BeSnP2 (I-42d, #122), temperature: 300, grain: 1000 by r²SCAN -> lattice thermal conductivity in its best direction at 300 K by the Boltzmann equation in r2SCAN 36.82 W/(m K), mean lattice thermal conductivity with one isotope of each element at 300 K by the Boltzmann equation in r2SCAN 42.05 W/(m K), share of the heat-carrying phonons' scattering that is by four-phonon collisions at 300 K by the Boltzmann equation in r2SCAN 6.9 %, free path beyond which half of the heat is carried at 300 K by the Boltzmann equation in r2SCAN 425.9 nm, lattice thermal conductivity along a at 300 K by the Boltzmann equation in r2SCAN 36.82 W/(m K), lattice thermal conductivity along b at 300 K by the Boltzmann equation in r2SCAN 36.82 W/(m K)
AgZn2InSe4 (I-42m, #121), temperature: 300 by r²SCAN -> lattice thermal conductivity in its best direction at 300 K by the Boltzmann equation in r2SCAN 2.69 W/(m K), mean lattice thermal conductivity with one isotope of each element at 300 K by the Boltzmann equation in r2SCAN 2.60 W/(m K), share of the heat-carrying phonons' scattering that is by four-phonon collisions at 300 K by the Boltzmann equation in r2SCAN 23.4 %, free path beyond which half of the heat is carried at 300 K by the Boltzmann equation in r2SCAN 57.5 nm, lattice thermal conductivity along a at 300 K by the Boltzmann equation in r2SCAN 2.69 W/(m K), lattice thermal conductivity along b at 300 K by the Boltzmann equation in r2SCAN 2.69 W/(m K)
Ge3P4 (P-43m, #215) by r²SCAN -> lattice thermal conductivity in its best direction at 300 K by the Boltzmann equation in r2SCAN 24.62 W/(m K)
BeGaAlTe4 (I-4, #82) by r²SCAN -> lattice thermal conductivity in its best direction at 300 K by the Boltzmann equation in r2SCAN 8.75 W/(m K)
MgSn(BO3)2 (R-3) by r²SCAN+rVV10 -> lattice thermal conductivity in its best direction at 300 K by the Boltzmann equation in r2SCAN 19.26 W/(m K)
CaMg3O4 (Imm2) by r²SCAN -> lattice thermal conductivity in its best direction at 300 K by the Boltzmann equation in r2SCAN 26.13 W/(m K)
Zn3Ta2O8 (C2/c, #15), temperature: 300, grain: 1 by r²SCAN -> lattice thermal conductivity in its best direction at 300 K by the Boltzmann equation in r2SCAN 6.41 W/(m K), mean lattice thermal conductivity with one isotope of each element at 300 K by the Boltzmann equation in r2SCAN 5.61 W/(m K), share of the heat-carrying phonons' scattering that is by four-phonon collisions at 300 K by the Boltzmann equation in r2SCAN 7.2 %, free path beyond which half of the heat is carried at 300 K by the Boltzmann equation in r2SCAN 96.9 nm, lattice thermal conductivity along a at 300 K by the Boltzmann equation in r2SCAN 6.28 W/(m K), lattice thermal conductivity along b at 300 K by the Boltzmann equation in r2SCAN 5.35 W/(m K)
CdRh2O4 (Fd-3m) by r²SCAN -> lattice thermal conductivity in its best direction at 300 K by the Boltzmann equation in r2SCAN 25.14 W/(m K)